Relaxed structures from a DFT study of Au on Ga's site at the As core of the perfect 60° dislocation in GaAs (F-43m)

They can include metastable forms and reference structures, such as a clean host or a free molecule. Learned potentials proposed many of the starting structures, and made any amorphous part.

The defect in the dipole's cell (As288AuGa287), relaxed in r2SCAN:
576
Lattice="18.9511 -19.7375 -0.8986 22.6495 19.7375 0.508 0 0 16.0337" pbc="T T T"
As 24.828 -0.428 -0.219
As 23.025 -3.705 0.016
Ga 18.331 -2.889 -0.001
Ga 25.328 -2.865 0.02
Ga 23.187 -6.168 0.144
As 16.097 -3.762 0.068
As 20.646 -16.86 0.2
Ga 23.025 -16.021 0.197
As 23.191 -13.554 0.23
As 25.609 -10.266 0.232
Ga 20.933 -9.451 0.22
As 20.884 -6.992 0.163
As 27.962 -6.915 0.212
Ga 16.278 -6.199 0.226
As 30.339 -3.43 0.191
Ga 16.125 -16.044 0.261
As 16.282 -13.594 0.32
Ga 25.552 -12.755 0.254
Ga 18.582 -12.742 0.26
As 18.631 -10.287 0.262
Ga 27.955 -9.433 0.279
Ga 30.302 -5.986 0.276
Ga 14.085 -9.516 0.391
As 14.043 -7.107 0.409
Ga 11.655 -3.067 0.38
As 11.159 -0.684 0.396
As 11.785 -10.279 0.506
Ga 32.874 -2.734 0.494
Ga 9.475 -6.36 0.622
As 7.162 -7.043 0.725
As 40.424 -0.441 0.651
As 33.498 -0.313 0.736
Ga 35.907 0.449 0.689
As 9.462 -3.976 0.77
As 36.46 2.871 0.835
Ga 5.139 -2.847 0.892
Ga 1.195 0.441 1.025
Ga 32.139 3.976 1.008
Ga 34.444 7.053 0.958
As 5.723 -0.437 1.06
Ga 8.161 0.356 1.055
As 8.827 2.767 1.144
As 29.903 3.117 1.144
As 32.132 6.364 1.059
Ga 27.563 7.081 1.242
Ga 29.816 10.287 1.164
Ga 11.358 3.464 1.294
As 11.317 6.012 1.266
Ga 13.654 6.929 1.337
As 13.659 9.449 1.282
As 27.524 9.5 1.257
Ga 25.33 13.591 1.34
Ga 25.444 3.747 1.415
As 18.406 6.154 1.415
As 25.314 6.192 1.355
Ga 20.712 6.984 1.407
As 20.67 9.445 1.379
Ga 16.003 10.274 1.353
Ga 22.975 10.282 1.352
As 23.026 12.738 1.38
As 16.063 12.762 1.357
Ga 18.423 13.558 1.397
As 25.48 16.043 1.425
As 16.254 2.834 1.48
As 23.21 2.863 1.509
Ga 18.556 3.688 1.502
As 18.616 16.022 1.456
Ga 20.99 16.862 1.46
As 14.447 -0.541 1.604
Ga 16.68 0.384 1.683
Ga 23.613 0.424 1.736
As 21.356 -0.44 1.754
As 28.277 -0.352 1.778
As 19.53 -3.72 2.019
Ga 21.801 -2.879 1.988
As 26.615 -3.651 2.066
Ga 14.936 -2.947 2.058
Ga 28.955 -2.764 2.125
Ga 30.269 0.912 2.07
Ga 19.536 -16.023 2.211
Ga 22.04 -12.73 2.234
As 22.099 -10.266 2.225
Ga 24.426 -9.446 2.225
As 17.436 -7.019 2.226
As 24.397 -6.972 2.162
Ga 19.71 -6.174 2.16
Ga 26.722 -6.131 2.191
As 17.202 -16.893 2.251
As 19.713 -13.566 2.255
Ga 15.192 -12.754 2.343
As 29.12 -10.315 2.303
Ga 17.493 -9.466 2.273
As 31.476 -6.883 2.312
As 15.219 -10.328 2.372
Ga 12.88 -6.287 2.402
As 12.755 -3.876 2.369
Ga 10.643 -9.515 2.539
Ga 33.853 -6.119 2.456
As 34.011 -3.634 2.505
As 10.613 -7.117 2.601
Ga 36.444 -2.86 2.566
As 36.963 -0.43 2.68
Ga 39.346 0.416 2.663
Ga 6.073 -6.204 2.753
Ga 8.452 -3.087 2.812
Ga 32.571 0.735 2.787
As 6.149 -3.772 2.856
Ga 35.463 3.793 2.86
As 35.54 6.215 2.94
As 2.249 -0.414 3.027
Ga 4.621 0.445 3.038
As 33.172 3.09 2.98
As 9.048 -0.718 3.097
As 5.199 2.87 3.097
Ga 7.646 3.635 3.139
Ga 30.998 7.121 3.088
As 30.967 9.522 3.145
Ga 28.761 3.911 3.166
As 7.757 6.124 3.163
As 28.719 6.317 3.228
Ga 10.138 6.892 3.249
As 12.668 2.705 3.337
As 24.113 9.458 3.349
Ga 12.488 10.323 3.265
Ga 26.395 10.309 3.278
As 26.424 12.744 3.327
As 26.598 2.919 3.424
Ga 14.991 3.636 3.443
As 14.879 6.123 3.365
As 21.883 6.162 3.417
Ga 17.207 6.967 3.405
Ga 24.162 7.01 3.364
As 17.179 9.445 3.366
Ga 19.508 10.264 3.383
As 19.568 12.729 3.399
Ga 21.897 13.562 3.394
Ga 24.41 16.89 3.441
Ga 13.143 0.238 3.495
As 19.766 2.859 3.531
Ga 22.04 3.707 3.499
As 22.081 16.02 3.459
As 17.902 -0.448 3.733
Ga 20.162 0.412 3.725
Ga 27.042 0.504 3.727
As 24.823 -0.429 3.783
As 23.033 -3.706 4.016
Ga 18.349 -2.884 3.998
Ga 25.333 -2.864 4.024
As 16.113 -3.756 4.077
As 20.64 -16.859 4.208
Ga 23.016 -16.015 4.201
As 23.188 -13.551 4.239
As 25.609 -10.265 4.24
Ga 20.936 -9.454 4.228
As 20.888 -6.994 4.169
As 27.962 -6.916 4.22
Ga 16.278 -6.2 4.226
Ga 23.191 -6.169 4.151
As 30.34 -3.43 4.201
Ga 16.128 -16.052 4.272
As 16.287 -13.604 4.329
Ga 25.55 -12.753 4.259
Ga 18.586 -12.748 4.269
As 18.635 -10.292 4.269
Ga 27.955 -9.435 4.286
Ga 30.302 -5.987 4.285
Ga 14.083 -9.511 4.38
As 14.033 -7.094 4.373
Ga 11.643 -3.048 4.373
As 11.131 -0.674 4.422
As 11.788 -10.286 4.521
Ga 32.876 -2.734 4.504
Ga 9.475 -6.362 4.636
As 7.162 -7.046 4.733
As 40.409 -0.44 4.662
As 33.502 -0.314 4.746
Ga 35.913 0.449 4.7
As 9.462 -3.979 4.773
As 36.46 2.871 4.845
Ga 5.153 -2.857 4.88
As 5.649 -0.433 5.047
Ga 8.054 0.336 5.047
Ga 1.171 0.446 5.034
Ga 32.139 3.974 5.017
Ga 34.447 7.047 4.969
As 8.804 2.741 5.143
As 32.133 6.362 5.068
As 29.902 3.115 5.152
Ga 27.564 7.081 5.25
Ga 29.817 10.284 5.172
Ga 11.346 3.434 5.297
As 11.315 5.994 5.276
Ga 13.649 6.924 5.344
As 13.656 9.446 5.29
As 27.524 9.5 5.266
Ga 25.327 13.588 5.347
Ga 25.447 3.748 5.423
As 18.405 6.153 5.423
As 25.316 6.192 5.364
Ga 20.712 6.984 5.416
As 20.668 9.445 5.387
Ga 16.001 10.273 5.361
Ga 22.973 10.281 5.361
As 23.024 12.737 5.388
As 16.06 12.761 5.365
Ga 18.42 13.557 5.405
As 25.489 16.039 5.424
As 16.252 2.832 5.489
As 23.213 2.865 5.518
Ga 18.555 3.687 5.51
As 18.608 16.021 5.465
Ga 20.978 16.861 5.47
As 14.437 -0.538 5.632
Ga 16.678 0.38 5.694
Ga 23.625 0.427 5.746
As 21.371 -0.437 5.767
As 28.273 -0.353 5.784
As 19.556 -3.717 6.012
Ga 21.822 -2.877 5.988
As 26.61 -3.652 6.076
Ga 14.955 -2.935 6.067
Ga 28.952 -2.765 6.134
Ga 30.268 0.909 6.074
Ga 19.537 -16.025 6.225
Ga 22.041 -12.731 6.246
As 22.098 -10.266 6.237
Ga 24.425 -9.447 6.235
As 17.438 -7.02 6.225
As 24.395 -6.972 6.173
Ga 19.713 -6.173 6.162
Ga 26.72 -6.132 6.199
As 17.203 -16.892 6.266
As 19.713 -13.567 6.268
Ga 15.192 -12.753 6.344
As 29.119 -10.317 6.309
Ga 17.495 -9.467 6.276
As 31.477 -6.884 6.32
As 12.789 -3.92 6.3
As 15.219 -10.326 6.364
Ga 12.891 -6.324 6.388
Ga 33.853 -6.12 6.465
As 34.011 -3.634 6.516
Ga 10.643 -9.516 6.552
As 10.613 -7.117 6.615
Ga 36.446 -2.86 6.578
As 36.967 -0.431 6.694
Ga 39.351 0.416 6.684
Ga 6.073 -6.207 6.762
Ga 8.451 -3.073 6.82
Ga 32.569 0.735 6.794
As 6.152 -3.775 6.857
Ga 35.462 3.795 6.871
As 2.225 -0.413 7.034
Ga 4.58 0.455 7.035
As 33.171 3.091 6.99
As 35.54 6.217 6.954
As 8.971 -0.691 7.073
As 5.188 2.871 7.1
Ga 7.637 3.636 7.131
Ga 30.999 7.12 7.097
Ga 28.761 3.91 7.175
As 7.753 6.124 7.168
As 28.72 6.316 7.236
As 30.968 9.52 7.154
Ga 10.134 6.89 7.251
Ga 12.487 10.322 7.273
Ga 26.395 10.308 7.287
As 26.424 12.743 7.334
As 12.672 2.702 7.365
As 26.599 2.918 7.434
As 14.88 6.129 7.371
As 21.885 6.165 7.425
Ga 17.209 6.971 7.413
Ga 24.164 7.011 7.372
As 17.179 9.447 7.374
As 24.114 9.459 7.357
Ga 19.508 10.266 7.391
As 19.567 12.73 7.407
Ga 21.896 13.562 7.401
Ga 24.408 16.887 7.436
As 19.769 2.864 7.54
Ga 14.995 3.646 7.453
Ga 22.043 3.71 7.507
As 22.079 16.02 7.463
Ga 13.301 0.28 7.619
As 17.912 -0.441 7.743
Ga 20.169 0.418 7.732
Ga 27.045 0.503 7.737
As 24.825 -0.428 7.795
As 16.178 -3.758 8.045
As 23.023 -3.703 8.033
Ga 18.395 -2.874 7.991
Ga 25.327 -2.865 8.036
As 20.644 -16.861 8.223
Ga 23.021 -16.022 8.216
As 25.608 -10.268 8.25
Ga 20.932 -9.451 8.237
As 20.882 -6.99 8.179
As 27.961 -6.916 8.228
Ga 16.286 -6.203 8.227
Ga 23.186 -6.167 8.16
As 30.339 -3.43 8.209
Ga 16.127 -16.042 8.283
As 16.282 -13.591 8.34
As 23.19 -13.556 8.25
Ga 25.551 -12.758 8.268
Ga 18.583 -12.742 8.278
As 18.63 -10.287 8.28
Ga 27.954 -9.435 8.292
Ga 30.301 -5.987 8.293
Ga 11.713 -3.19 8.336
As 11.217 -0.8 8.291
Ga 14.093 -9.522 8.379
As 14.048 -7.112 8.365
As 11.789 -10.272 8.538
Ga 32.875 -2.734 8.513
As 7.166 -7.045 8.742
Ga 9.479 -6.354 8.655
As 40.423 -0.441 8.681
Ga 35.911 0.449 8.71
As 9.473 -3.968 8.786
As 33.5 -0.313 8.755
Ga 5.137 -2.856 8.869
As 36.461 2.871 8.854
As 5.617 -0.424 9.035
Ga 7.99 0.364 9.017
Ga 32.139 3.978 9.027
Ga 34.445 7.058 8.982
Ga 1.192 0.442 9.064
As 8.79 2.749 9.14
As 32.133 6.367 9.079
As 29.903 3.12 9.163
Ga 29.819 10.286 9.181
Ga 11.332 3.452 9.307
As 11.311 6.002 9.282
Ga 27.565 7.081 9.258
As 13.656 9.446 9.298
As 27.526 9.501 9.275
Ga 25.447 3.748 9.432
As 18.41 6.163 9.432
As 25.316 6.192 9.372
Ga 13.651 6.924 9.352
Ga 20.716 6.989 9.425
As 20.671 9.449 9.396
Ga 16.002 10.272 9.37
Ga 22.975 10.283 9.369
As 23.024 12.738 9.396
As 16.062 12.761 9.374
Ga 18.422 13.558 9.415
Ga 25.328 13.588 9.354
As 25.477 16.041 9.424
As 16.263 2.849 9.499
As 23.212 2.865 9.527
Ga 18.564 3.7 9.52
As 18.615 16.022 9.475
Ga 20.989 16.861 9.482
As 14.509 -0.503 9.704
Ga 16.734 0.41 9.72
As 21.366 -0.436 9.78
As 28.275 -0.351 9.794
Ga 23.622 0.425 9.757
As 19.528 -3.713 10.045
Ga 15.058 -2.925 10.021
Ga 21.802 -2.878 10.01
As 26.609 -3.651 10.085
Ga 28.952 -2.764 10.142
Ga 30.268 0.914 10.085
Ga 19.537 -16.022 10.236
As 22.097 -10.265 10.244
Ga 24.425 -9.447 10.243
As 17.429 -7.013 10.241
As 24.393 -6.971 10.181
Ga 19.705 -6.168 10.174
Ga 26.719 -6.132 10.207
As 17.203 -16.889 10.273
As 19.713 -13.564 10.276
Ga 22.04 -12.731 10.255
As 29.119 -10.312 10.317
Ga 17.489 -9.46 10.288
As 31.477 -6.883 10.329
As 12.952 -3.942 10.251
Ga 15.189 -12.737 10.359
As 15.21 -10.307 10.386
Ga 12.937 -6.326 10.395
Ga 33.854 -6.119 10.473
As 34.013 -3.634 10.523
Ga 10.646 -9.474 10.569
As 10.636 -7.068 10.638
Ga 36.448 -2.86 10.586
As 36.966 -0.43 10.702
Ga 39.35 0.418 10.692
Ga 6.065 -6.22 10.77
Ga 8.387 -3.091 10.818
As 11.194 -1.146 10.816
Ga 32.57 0.736 10.803
As 6.102 -3.792 10.852
Ga 35.464 3.795 10.878
As 8.832 -0.679 11.026
As 33.173 3.091 10.998
As 35.542 6.217 10.96
As 2.272 -0.416 11.062
Ga 4.652 0.443 11.088
As 5.202 2.87 11.118
Ga 7.644 3.634 11.143
Ga 31.003 7.134 11.107
Ga 28.763 3.918 11.185
As 7.757 6.123 11.18
As 28.724 6.326 11.246
As 30.977 9.537 11.165
Ga 10.135 6.899 11.259
Ga 12.489 10.324 11.281
Ga 26.393 10.304 11.296
As 26.418 12.737 11.343
As 12.645 2.728 11.379
As 26.601 2.923 11.443
As 14.877 6.124 11.379
As 21.884 6.163 11.434
Ga 17.207 6.969 11.422
Ga 24.163 7.009 11.381
As 17.18 9.447 11.383
As 24.112 9.456 11.366
Ga 19.509 10.266 11.401
As 19.57 12.731 11.416
Ga 21.9 13.564 11.411
As 19.769 2.86 11.549
Ga 14.992 3.637 11.466
Ga 22.042 3.708 11.517
As 22.092 16.021 11.475
Ga 24.425 16.889 11.454
Ga 13.094 0.277 11.581
Ga 27.045 0.506 11.746
As 17.919 -0.447 11.766
As 24.826 -0.427 11.805
Ga 20.173 0.415 11.754
As 23.023 -3.704 12.042
Ga 18.346 -2.885 12.038
Ga 25.327 -2.864 12.045
As 16.107 -3.751 12.107
As 20.647 -16.86 12.23
Ga 23.025 -16.02 12.228
Ga 20.931 -9.449 12.245
As 20.88 -6.989 12.188
As 27.961 -6.915 12.236
Ga 16.276 -6.194 12.246
Ga 23.185 -6.167 12.169
As 30.339 -3.43 12.217
Ga 16.126 -16.041 12.289
As 16.282 -13.59 12.348
As 23.19 -13.554 12.259
Ga 25.552 -12.757 12.279
Ga 18.583 -12.74 12.287
As 18.629 -10.285 12.288
As 25.609 -10.267 12.258
Ga 27.954 -9.433 12.302
Ga 30.302 -5.987 12.302
Au 11.733 -3.233 12.266
Ga 14.084 -9.491 12.41
As 14.03 -7.078 12.422
As 11.79 -10.277 12.538
Ga 32.876 -2.734 12.521
Ga 9.507 -6.229 12.67
As 40.426 -0.439 12.686
Ga 35.909 0.449 12.716
As 7.199 -7.002 12.75
As 9.42 -3.823 12.836
As 33.499 -0.313 12.763
Ga 5.17 -2.854 12.898
As 36.461 2.871 12.861
Ga 32.139 3.978 13.033
Ga 34.446 7.055 12.985
As 5.765 -0.436 13.073
Ga 1.197 0.441 13.068
Ga 8.207 0.387 13.115
As 32.134 6.366 13.086
As 8.835 2.79 13.165
As 29.903 3.119 13.17
Ga 29.834 10.319 13.19
Ga 11.363 3.502 13.34
As 11.316 6.031 13.294
Ga 27.571 7.095 13.267
As 13.66 9.452 13.307
As 27.539 9.518 13.283
Ga 25.45 3.754 13.441
As 18.403 6.15 13.439
As 25.322 6.2 13.381
Ga 13.66 6.934 13.362
Ga 20.71 6.982 13.433
As 20.669 9.444 13.404
Ga 16.005 10.276 13.379
Ga 22.974 10.281 13.378
As 23.027 12.738 13.405
As 16.064 12.764 13.382
Ga 18.424 13.559 13.423
Ga 25.331 13.591 13.365
As 25.499 16.045 13.442
As 16.246 2.829 13.506
As 23.215 2.867 13.536
Ga 18.552 3.682 13.526
As 18.618 16.023 13.483
Ga 20.992 16.862 13.489
As 14.38 -0.568 13.612
Ga 16.628 0.374 13.686
As 21.373 -0.437 13.793
As 28.274 -0.351 13.803
Ga 23.627 0.428 13.769
Ga 21.805 -2.878 14.018
As 19.533 -3.718 14.057
As 26.609 -3.651 14.093
Ga 14.87 -2.979 14.076
Ga 28.952 -2.764 14.15
Ga 30.268 0.912 14.092
Ga 19.537 -16.021 14.241
As 24.394 -6.971 14.188
Ga 19.706 -6.173 14.186
Ga 26.72 -6.131 14.216
As 17.203 -16.889 14.278
As 19.713 -13.564 14.282
Ga 22.04 -12.729 14.262
As 22.097 -10.265 14.251
As 29.12 -10.307 14.328
Ga 17.49 -9.459 14.298
Ga 24.425 -9.447 14.251
As 17.43 -7.013 14.252
As 31.478 -6.882 14.337
Ga 15.188 -12.74 14.366
As 15.212 -10.311 14.397
As 12.722 -3.936 14.423
Ga 12.906 -6.311 14.472
Ga 33.855 -6.118 14.482
As 34.013 -3.633 14.531
Ga 10.635 -9.5 14.558
As 10.618 -7.101 14.622
Ga 36.448 -2.86 14.593
As 36.964 -0.429 14.708
Ga 39.347 0.418 14.695
Ga 6.075 -6.2 14.777
Ga 32.569 0.737 14.81
As 6.114 -3.768 14.9
Ga 8.399 -3.064 14.884
Ga 35.463 3.796 14.885
As 33.172 3.091 15.005
As 35.541 6.217 14.966
As 9.084 -0.718 15.111
As 2.288 -0.415 15.056
Ga 4.678 0.433 15.078
As 5.21 2.867 15.124
Ga 30.998 7.125 15.112
Ga 7.651 3.638 15.17
Ga 28.761 3.913 15.192
As 7.759 6.126 15.19
As 30.966 9.525 15.17
As 28.72 6.319 15.253
Ga 10.137 6.905 15.278
Ga 12.49 10.325 15.291
Ga 26.396 10.311 15.302
As 12.67 2.713 15.37
As 14.881 6.127 15.391
As 21.883 6.161 15.441
Ga 17.209 6.969 15.431
Ga 24.162 7.01 15.388
As 17.181 9.446 15.392
As 24.115 9.459 15.374
Ga 19.51 10.265 15.408
As 19.571 12.731 15.424
As 26.426 12.746 15.352
Ga 21.9 13.564 15.419
Ga 13.164 0.242 15.532
As 26.599 2.92 15.451
Ga 14.991 3.641 15.47
Ga 22.038 3.705 15.523
As 22.093 16.021 15.482
Ga 24.427 16.891 15.461
As 19.763 2.857 15.555
As 17.874 -0.454 15.742
Ga 20.139 0.408 15.742
Ga 27.046 0.505 15.756
